adsorbate-free β-Si₃N₄(101̄0), surface Si atom (bonded to 3 N; 0.2 Å below the adsorbate-free surface's top heavy atom) beside reacted BCl3 (split into BCl2 (on N) and Cl (on Si)), adsorbed at a surface density of 0.76 × 10¹⁴ per cm² by r2SCAN+rVV10 (remark: other products may be lower) -> smallest bond length d(Si–N) 1.63 Å, longest Si–N bond 1.67 Å